Simulation summary

Q: What does ωB97M-V/C-PCM//B3LYP-D4 give for aqueous acid attack by H<sub>3</sub>O⁺ on cluster-modeled low-k organosilicate (SiF<sub>3</sub>-CH<sub>3</sub>) with hydrolytic Si-C bond rupture (1 further explicit water, etchant at 1 mol/L, associative path) (remark: this method missed its lab check; with so few waters the separated reactants lie too high, so the etchant seems too reactive)?
A: The effective activation Gibbs energy at 25 °C (maximum rise above the lowest preceding minimum, reactants included) is 205.8 kJ mol⁻¹ and the common logarithm of the transition-state theory (TST) rate per bond per second in 1 molar etchant at 25 °C is -23.3.

Task: estimate the ωB97M-V/SMD//B3LYP-D4 result for the hydrolytic cleavage of Si(OSiH<sub>3</sub>)(CH<sub>3</sub>)<sub>2</sub>-OSiH<sub>3</sub> (model cluster for low-k SiOCH) at its Si–O bond with the aid of H<sub>3</sub>PO<sub>4</sub> in aqueous medium (3 further explicit waters, etchant at 1 mol/L, an alternative to the lowest path found, associative path) (remark: this method missed its lab check).
Answer: effective activation Gibbs energy at 25 °C (maximum rise above the lowest preceding minimum, reactants included) 110.7 kJ mol⁻¹

Task: estimate the LC-ωPBE-D3(BJ)/SMD//B3LYP-D4 result for the aqueous cleavage of the P-O bond of PO(OH)2-OSi(OH)3 (a cluster model of phosphosilicate glass) by F⁻ (3 further explicit waters, etchant at 1 mol/L, associative path) (remark: this method missed its lab check).
Answer: effective activation Gibbs energy at 25 °C (maximum rise above the lowest preceding minimum, reactants included) 116.4 kJ mol⁻¹ and common logarithm of the transition-state theory (TST) rate per bond per second in 1 molar etchant at 25 °C -7.6

Q: What does PBE0-D3(BJ)/SMD//B3LYP-D4 give for the aqueous cleavage of the Si-N bond of Si(NH2)2(OH)-NHSiH3 (a cluster model of silicon nitride) by HF with H3O⁺ (3 further explicit waters, etchant at 1 mol/L, its parts already together, a second alternative to the lowest path found, associative path) (remark: this method missed its lab check; ωB97M-V's Si-N barriers are far below those from measured etch rates)?
A: The effective activation Gibbs energy at 25 °C (maximum rise above the lowest preceding minimum, reactants included) is 43.5 kJ mol⁻¹.

Q: What does ωB97M-V/C-PCM//B3LYP-D4 give for the aqueous cleavage of the Si-O bond of Si(OSiH3)2F-OSiH3 (a cluster model of SiO2) by OH⁻ with N(CH3)4⁺ (3 further explicit waters, etchant at 1 mol/L, its parts already together, associative path) (remark: this method missed its lab check)?
A: The effective activation Gibbs energy at 25 °C (maximum rise above the lowest preceding minimum, reactants included) is 50.5 kJ mol⁻¹ and the log10 of the reaction rate per bond in 1/s from the Eyring equation at 25 °C with the preassociated etchant complex at 1 M is 3.9.

Q: What does DLPNO-CCSD(T)/CBS//B3LYP-D4 plus ωB97M-V/SMD solvation give for Si(OH)<sub>3</sub>–OSi(OH)<sub>3</sub> + H2O (aqueous Si–O cleavage, SiO<sub>2</sub> cluster model) (3 further explicit waters, in pure water, an alternative to the lowest path found, associative path) (remark: this method missed its lab check)?
A: The effective activation Gibbs energy at 25 °C (maximum rise above the lowest preceding minimum, reactants included) is 92.7 kJ mol⁻¹.

Task: estimate the LC-ωPBE-D3(BJ)/SMD//B3LYP-D4 result for the aqueous cleavage of the Si-O bond of SiF3-OGe(OH)3 (a cluster model of SiGe's oxide) by HF (3 further explicit waters, etchant at 1 mol/L, associative path) (remark: this method missed its lab check).
Answer: effective activation Gibbs energy at 25 °C (maximum rise above the lowest preceding minimum, reactants included) 35.0 kJ mol⁻¹ and common logarithm of the transition-state theory (TST) rate per bond per second in 1 molar etchant at 25 °C 6.7

Q: What does ωB97M-V/SMD//B3LYP-D4 give for HF attack on a SiH(GeH<sub>3</sub>)(SiH<sub>3</sub>)-GeH<sub>3</sub> cluster representing SiGe with Si–Ge bond rupture in aqueous medium (3 further explicit waters, etchant at 1 mol/L, associative path) (remark: this method missed its lab check; ωB97M-V's barriers for Ge and SiGe are far above those from measured etch rates)?
A: The effective activation Gibbs energy at 25 °C (maximum rise above the lowest preceding minimum, reactants included) is 104.0 kJ mol⁻¹, the common logarithm of the transition-state theory (TST) rate per bond per second in 1 molar etchant at 25 °C is -5.4 and the dilute-limit log k at 25 °C (k = second-order Eyring rate constant per bond in M⁻¹ s⁻¹) is -5.4.

Q: What does DLPNO-CCSD(T)/CBS//B3LYP-D4 plus ωB97M-V/SMD solvation give for aqueous Si-N scission of Si(OH)<sub>3</sub>-NH<sub>2</sub> (SiN cluster model) by 2 HF (3 further explicit waters, etchant at 1 mol/L, its parts already together, associative path) (remark: this method missed its lab check; ωB97M-V's Si-N barriers are far below those from measured etch rates)?
A: The effective activation Gibbs energy at 25 °C (maximum rise above the lowest preceding minimum, reactants included) is 16.4 kJ mol⁻¹ and the log10 of the reaction rate per bond in 1/s from the Eyring equation at 25 °C with the preassociated etchant complex at 1 M is 9.9.

Task: estimate the r²SCAN-D4/SMD//B3LYP-D4 result for silicon nitride Si-N scission by HF<sub>2</sub>⁻ with NH<sub>4</sub>⁺ (aqueous, cluster model Si(NH<sub>2</sub>)<sub>3</sub>-NH<sub>2</sub>) (3 further explicit waters, etchant at 1 mol/L, its parts already together, associative path) (remark: this method missed its lab check; ωB97M-V's Si-N barriers are far below those from measured etch rates).
Answer: effective activation Gibbs energy at 25 °C (maximum rise above the lowest preceding minimum, reactants included) 25.2 kJ mol⁻¹ and log10 of the reaction rate per bond in 1/s from the Eyring equation at 25 °C with the preassociated etchant complex at 1 M 8.4

Task: estimate the ωB97M-V/SMD//B3LYP-D4 result for the aqueous cleavage of the Si-O bond of Si(OH)2-O in the ring Si(OH)2O(SiH2O)4 (a cluster model of SiO2) by F⁻ (3 further explicit waters, etchant at 1 mol/L, associative path) (remark: this method missed its lab check).
Answer: effective activation Gibbs energy at 25 °C (maximum rise above the lowest preceding minimum, reactants included) 54.1 kJ mol⁻¹, common logarithm of the transition-state theory (TST) rate per bond per second in 1 molar etchant at 25 °C 3.3 and dilute-limit log k at 25 °C (k = second-order Eyring rate constant per bond in M⁻¹ s⁻¹) 3.3

Task: estimate the ωB97M-V/C-PCM//B3LYP-D4 result for SiH<sub>3</sub>–SnH<sub>3</sub> + H2O (aqueous Si–Sn cleavage, SiGeSn cluster model) (3 further explicit waters, in pure water, direct path with no adduct) (remark: this method missed its lab check).
Answer: effective activation Gibbs energy at 25 °C (maximum rise above the lowest preceding minimum, reactants included) 77.9 kJ mol⁻¹ and log10 of the pseudo-first-order Eyring rate constant per bond in s⁻¹ at 25 °C in pure water -0.9

Q: What does ωB97M-V/SMD//B3LYP-D4 give for HF<sub>2</sub>⁻-induced Si–H bond rupture in Si(SiH<sub>3</sub>)F<sub>2</sub>-H (a molecular model of silicon) in aqueous media (3 further explicit waters, etchant at 1 mol/L, associative path) (remark: this method missed its lab check)?
A: The effective activation Gibbs energy at 25 °C (maximum rise above the lowest preceding minimum, reactants included) is 37.1 kJ mol⁻¹, the common logarithm of the transition-state theory (TST) rate per bond per second in 1 molar etchant at 25 °C is 6.3 and the dilute-limit log k at 25 °C (k = second-order Eyring rate constant per bond in M⁻¹ s⁻¹) is 7.6.

Q: What does ωB97M-V/C-PCM//B3LYP-D4 give for OH⁻-mediated Si–O bond breaking with N(CH<sub>3</sub>)<sub>4</sub>⁺ participation in the SiO<sub>2</sub> model compound Si(OH)<sub>3</sub>-OSiH<sub>3</sub> in water (3 further explicit waters, etchant at 1 mol/L, its parts already together, associative path) (remark: this method missed its lab check)?
A: The effective activation Gibbs energy at 25 °C (maximum rise above the lowest preceding minimum, reactants included) is 50.9 kJ mol⁻¹ and the log10 of the reaction rate per bond in 1/s from the Eyring equation at 25 °C with the preassociated etchant complex at 1 M is 3.9.

Task: estimate the LC-ωPBE-D3(BJ)/SMD//B3LYP-D4 result for aqueous-phase scission by HF of the phosphorus–oxygen bond in PO(OH)<sub>2</sub>-OPO(OH)<sub>2</sub> (a cluster representing phosphorus-doped silica glass) (3 further explicit waters, etchant at 1 mol/L, associative path) (remark: this method missed its lab check).
Answer: effective activation Gibbs energy at 25 °C (maximum rise above the lowest preceding minimum, reactants included) 84.2 kJ mol⁻¹ and common logarithm of the transition-state theory (TST) rate per bond per second in 1 molar etchant at 25 °C -2.0

Q: What does ωB97M-V/C-PCM//B3LYP-D4 give for the aqueous cleavage of the Si-Cl bond of Si(OSiH3)3-Cl (a cluster model of SiO2 with leftover Cl) by HF (3 further explicit waters, etchant at 1 mol/L, an alternative to the lowest path found, associative path) (remark: this method missed its lab check)?
A: The effective activation Gibbs energy at 25 °C (maximum rise above the lowest preceding minimum, reactants included) is 60.6 kJ mol⁻¹.